First-principles data

When MgMoPt6 in P4/mmm is calculated with TPSS (remark: doubtful: it includes the strain energy of another functional's geometry), the formation energy is -0.4 eV per atom. We ran PET-OMAD-S (machine-learned potential) on SnSbAs2 in Cm and found that its formation energy is 0.0 eV per atom.